Calculated properties

We ran harmonic transition-state theory on r²SCAN+rVV10//rev-vdW-DF2 on Rh(hfac)* to Rh(CF₃C(O)CC(CF₃)O)* + H* on rhodium(100) (hfac: hexafluoroacetylacetonate) (remark: the same calculation in rev-vdW-DF2 missed its lab check on barriers; a bond is so stretched that an adsorbate may be little more than its pieces; the barrier may be far too high, as the path may not begin at the reactant's lowest pose) and found that its log10(k_1/s⁻¹), forward step, T = 200 °C is 5.4, its log10(k_1/s⁻¹), forward step, T = 300 °C is 6.8 and its log10(k_1/s⁻¹), forward step, T = 400 °C is 7.7.
When the elementary step N₂* → 2N* on Mo(321) in the presence of 12.6 NH* per nm² (surface cell area 1.11 nm²) is calculated with harmonic transition-state theory on r²SCAN+rVV10//rev-vdW-DF2 (remark: the same calculation in rev-vdW-DF2 missed its lab check on clean surfaces' barriers; the barrier may be too high, as the path starts above the reactants' lowest state; the layer rearranges into a higher form than its reference, and a lower one may exist), the log10(k_1/s⁻¹), forward step, T = 200 °C is 2.5, the log10(k_1/s⁻¹), forward step, T = 300 °C is 4.1, the log10(k_1/s⁻¹), forward step, T = 400 °C is 5.2 and the log10 of the reverse rate constant in s⁻¹ at 300 °C, per site at unit coverages is -12.8.
When the reaction IrCp(CO)2* → IrCp(CO)* + CO* on Ir(111) precovered with 1.2 (Cp) per nm² (1.61 nm² cell) is calculated with harmonic transition-state theory on optB88-vdW//rev-vdW-DF2 (remark: the same calculation in rev-vdW-DF2 missed its lab check on clean surfaces' barriers; an adsorbate's ring lies on the surface, and has nearly left its metal; may be too fast, as any rise to the separated fragments isn't counted), the log10(k_1/s⁻¹), forward step, T = 200 °C is 9.0, the log10(k_1/s⁻¹), forward step, T = 300 °C is 9.7 and the log10(k_1/s⁻¹), forward step, T = 400 °C is 10.2.
When the reaction Ru(hfac)2(CO)2* → Ru(hfac)2(CO)* + CO* on Ru(0001) precovered with 23.9 B per nm² (1.59 nm² cell, hfac: hexafluoroacetylacetonate) is calculated with harmonic transition-state theory on r²SCAN+rVV10//rev-vdW-DF2 (remark: the same calculation in rev-vdW-DF2 missed its lab check on clean surfaces' barriers; the barrier may be too high, as the path starts above the reactants' lowest state; the search may have missed a lower arrangement of the layer; may be too fast, as any rise to the separated fragments isn't counted), the log10(k_1/s⁻¹), forward step, T = 200 °C is -3.4, the log10(k_1/s⁻¹), forward step, T = 300 °C is -0.5, the log10(k_1/s⁻¹), forward step, T = 400 °C is 1.5 and the log10 of the reaction probability per incident gas molecule at 300 °C is -9.0.